Computed values

ωB97X-D3(BJ) gives gaseous Si(OMe)3(dmp)⁺ (doublet, cation of: (3-dimethylaminopropyl)trimethoxysilane) a shortest central atom–ligand distance d(Si–O) of 1.621 Å, a longest Si–O distance from the central atom to a ligand of 1.639 Å, a Si(center)–C(ligand) distance of 1.862 Å, a r(Si-N) of 3.458 Å, a θ(C–Si–N) of 72 degrees and a minimum C-Si-O angle of 106 degrees.
ωB97X-D3(BJ) gives gaseous Si(OMe)3(acac)⁺ (doublet, cation of: (acetylacetonato)trimethoxysilane) a shortest central atom–ligand distance d(Si–O) of 1.617 Å, a longest Si–O distance from the central atom to a ligand of 1.950 Å, a smallest ∠(O–Si–O) of 83 degrees and a maximum O-Si-O angle of 177 degrees.